DFT (r2SCAN) predicts that the (100) surface of IrBiSb (space group P21/c) (6.1 Å film) has a work function of 4.36 eV.